At the DFT (r2SCAN) level, the Zr-Ti-In compound Zr12TiIn3 in P4/mmm shows a closest Zr–Ti contact distance of 3.12 Å, a nearest-neighbour spacing d(Zr–Zr) of 3.12 Å and a closest Zr–In contact distance of 3.15 Å.
At the DFT (r2SCAN) level, CsPtUO6 in Imma shows an interband ε2 at 0.5 eV of 6.0, an interband ε2 at 0.75 eV of 2.2, an interband ε2 at 1 eV of 1.4, an interband ε2 at 1.25 eV of 2.2, an interband ε2 at 1.5 eV of 0.55 and an interband ε2 at 2 eV of 0.60.
According to r²SCAN+U, Bi2CoTiO6 in Pm has an average Bader charge of Bi of 1.93 e, an average Bader charge of Co of 1.40 e, an average Bader charge of Ti of 2.30 e and an average Bader charge of O of -1.26 e.
According to r²SCAN+rVV10, La5Sb2NSe in P4/mmm has an average Bader charge of La of 1.41 e, an average Bader charge of Sb of -1.85 e, an average Bader charge of N of -1.78 e and an average Bader charge of Se of -1.57 e.
At the DFT (r2SCAN) level, CoV3S8 (cobalt vanadium sulfide) in P6_3mc shows a resistivity × MFP, worst axis of 107 ×10⁻¹⁶ Ω m² and a transport spin polarisation of 86 %.
According to DFT (r2SCAN), Bi2TiO5 (bismuth titanium oxide) in C2/c has a closest Ti–O contact distance of 1.81 Å and a closest Bi–O contact distance of 2.17 Å.
According to DFT (r2SCAN), the La-Mg-Cu compound LaMg2Cu in Cmcm has a closest Mg–Cu contact distance of 2.73 Å and a closest La–Cu contact distance of 2.91 Å.
At the DFT (r2SCAN) level, the Ca-Co-Sn compound Ca7Co4Sn13 in P4/m shows a magnetic moment per atom of 0.0 μ_B/atom.
According to r²SCAN+U, LiMn2(PO4)2·2H2O in P1 has an oxygen 2p occupation number per atom of 5.1 and an occupied O 2p band centre relative to the VBM of -4.45 eV.
According to r²SCAN+rVV10, CdBrCl in P3m1 has a Vzz(Cd) of 1.36 ×10²¹ V/m², an EFG asymmetry parameter η at the Cd site of 0.00, a Vzz(Br) of -1.34 ×10²¹ V/m², an EFG asymmetry parameter η at the Br site of 0.00, an unsigned quadrupole coupling constant (QCC) of Br of 9.98 MHz and a highest zero-field quadrupole resonance frequency of the Br nuclei of 4.99 MHz.
According to DFT (r2SCAN), Cu2RhF6 in Pnnm has a local magnetic moment on Cu of 0.45 μB and a local magnetic moment on Rh of -0.05 μB.
At the DFT (r2SCAN) level, Ni5CuGa3 in P63/mcm shows a reflectivity (450 nm) of 38 %, a reflectivity (550 nm) of 47 %, a reflectivity (633 nm) of 57 % and a reflectivity (650 nm) of 59 %.
At the DFT (r2SCAN) level, the Gd-Mg compound GdMg in P4/mmm shows a Vzz(Gd) of 2.35 ×10²¹ V/m², an EFG asymmetry parameter η at the Gd site of 0.00, an unsigned quadrupole coupling constant (QCC) of Gd of 72.0 MHz, a highest zero-field quadrupole resonance frequency of the Gd nuclei of 36.0 MHz, a Vzz(Mg) of -0.15 ×10²¹ V/m² and an EFG asymmetry parameter η at the Mg site of 0.00.
At the r²SCAN+rVV10 level, Ba2NiUS5 in Cmc21 shows a barium 5p occupation number per atom of 6.0, a mean energy of the filled barium 5p states measured from the Fermi level of -12.96 eV, a nickel 3d occupation number per atom of 8.5, a mean energy of the filled nickel 3d states measured from the Fermi level of -2.86 eV, a uranium 6d occupation number per atom of 2.5 and a uranium 5f occupation number per atom of 2.9.
According to DFT (r2SCAN), the Ba-Ca-Pd compound Ba2CaPd2 in Immm has an average Bader charge of Ba of 1.01 e, an average Bader charge of Ca of 1.18 e and an average Bader charge of Pd of -1.60 e.
According to r²SCAN+U, CeInCl4 (cerium indium chloride) in C2/c has a theoretical lowest direct bandgap of 2.13 eV.
According to r²SCAN+U, Sr2UZrO6 (strontium uranium zirconium oxide) in P2_1/c has a maximum sphere-projected spin moment of 1.66 μB, an average spin splitting in the highest 1 eV of occupied states of 0.003 eV and a mean spin-splitting energy over the first 1 eV of the unoccupied bands of 0.026 eV.
At the DFT (r2SCAN) level, Rh2CoSb in I4/mmm shows an interband ε2 at 3 eV of 18 and an interband ε2 at 5 eV of 7.4.
At the r²SCAN+rVV10 level, Na3Tb2DyTe6 (sodium terbium dysprosium telluride) in C2/m shows an electron effective mass m* of 0.44 mₑ.
According to DFT (r2SCAN), the Mg-Pt-In compound Mg8Pt2In in C2/m has a Vzz(In) of 3.66 ×10²¹ V/m², an EFG asymmetry parameter η at the In site of 0.46, an unsigned quadrupole coupling constant (QCC) of In of 68.2 MHz and a highest zero-field quadrupole resonance frequency of the In nuclei of 11.2 MHz.
According to r²SCAN+SOC, Ca6AsP2Cl3 in C2/m has a valence-band spin splitting of 0.00 meV, a spin-splitting coefficient αVB of 0.00 eV Å, a CB spin splitting of 0.00 meV and a conduction-band spin-splitting coefficient α of 0.00 eV Å.
According to DFT (r2SCAN), Zr4ZnSnC2 (zirconium zinc tin carbide) in P-6m2 has a mean Zr Bader volume of 14.3 Å^3, a mean Zn Bader volume of 25.0 Å^3, a mean Sn Bader volume of 28.7 Å^3 and a mean C Bader volume of 14.8 Å^3.
At the r²SCAN shifted to the HSE06 gap level, Cs3PO4 in Pnma shows a refractive index in the long-wavelength limit of 1.65, a high-frequency dielectric constant of 2.73, a n(589 nm) of 1.67, a zero-frequency electronic birefringence Δn(0) of 0.005, a Δn at 589 nm of 0.005 and an Abbe number of 56.
At the DFT (r2SCAN) level, Th6C3N2H in C2/m shows an absorption cross section per unit volume of a small sphere in water from 400 to 700 nm of 20 μm²/μm³ and an absorption cross section per unit volume of a small sphere in water from 700 to 1350 nm of 12 μm²/μm³.
According to DFT (r2SCAN), the Ni-Zn compound Ni5Zn6 in Immm has an absorption cross section per unit volume of a small sphere in water from 400 to 700 nm of 25 μm²/μm³ and an absorption cross section per unit volume of a small sphere in water from 700 to 1350 nm of 4.7 μm²/μm³.
According to DFT (r2SCAN), Gd-155 Mossbauer data on CaGd2O4 (calcium gadolinium oxide) in Cmcm has a Gd Mössbauer isomer shift with respect to a source in SmPd3 of 0.46 mm/s, a quadrupole coupling eQV_zz at the Gd site of -5.55 mm/s, a Vzz(Gd) of -12.6 ×10²¹ V/m² and an EFG asymmetry parameter η at the Gd site of 0.70.
According to r²SCAN+rVV10, Rb2MnS3 (rubidium manganese sulfide) in Cmce has a mean Rb Bader volume of 28.4 Å^3, a mean Mn Bader volume of 11.3 Å^3 and a mean S Bader volume of 35.9 Å^3.
According to r²SCAN+U, MgV4O10 (magnesium vanadium oxide) in P-1 has an elastic stiffness constant C24 of -1.0 GPa, an elastic stiffness constant C25 of -7.0 GPa, an elastic stiffness constant C26 of 15.5 GPa, an elastic stiffness constant C34 of 1.8 GPa, an elastic stiffness constant C35 of 4.9 GPa and an elastic stiffness constant C36 of 8.1 GPa.
According to r²SCAN+rVV10, C6H4Cu2N4S2 in P2_1/c has a pressure derivative of the band gap of 5.9 meV/GPa, a theoretical volume deformation potential of the band gap aV of -0.11 eV, a theoretical direct-gap volume deformation potential aV of -0.09 eV and a bulk modulus under hydrostatic loading of 18.4 GPa.
According to r²SCAN+rVV10, C7H7NO5U in P-1 has an electron DOS effective mass of 34 mₑ, a 300 K effective density of conduction-band states NC of 5e+21 cm^-3, an energy separation between the two lowest conduction bands of 0.01 eV, an effective mass of a hole (m*h) of 3.7 mₑ, a mh* (DOS) of 4.2 mₑ and a NV (300 K) of 2.1e+20 cm^-3.
At the DFT (r2SCAN) level, the Sc-Ru-Al-Sn compound Sc3RuAl3Sn2 in P-62m shows a Vzz(Sc) of -1.80 ×10²¹ V/m², an EFG asymmetry parameter η at the Sc site of 0.63, an unsigned quadrupole coupling constant (QCC) of Sc of 9.59 MHz, a highest zero-field quadrupole resonance frequency of the Sc nuclei of 1.97 MHz, a Vzz(Ru) of -0.52 ×10²¹ V/m² and an EFG asymmetry parameter η at the Ru site of 0.00.
At the DFT (r2SCAN) level, the Ba-Pt-Ga compound BaPt4Ga4 in P4_2/nmc shows an unscreened Drude ħω_p of 4.04 eV, a minimum principal-axis bare plasma energy ħω_p,min of 3.62 eV, an energy of the lowest-lying plasmon of 11.99 eV, a −ε′/ε″ (633 nm) of 0.45, a fraction of incident sunlight absorbed by an opaque specimen of 35 % and a visible light transmission (VLT) through a 10 nm film of 28 %.